r2SCAN meta-GGA gives CsPbIrH6 in P3m1 (on the lattice of RbPbIrH6) a calculated direct gap E_g,dir of 2.688 eV.
PET-MAD-S 1.6 (machine-learned potential) gives Mo2WB2 in P4/mbm a polycrystalline shear modulus in the Voigt-Reuss-Hill approximation of 158.9 GPa, a Young's modulus (Voigt–Reuss–Hill average) of 393.4 GPa, a C11 of 472.6 GPa, a C12 of 141.1 GPa, a C13 of 143.9 GPa and a C33 of 448.6 GPa.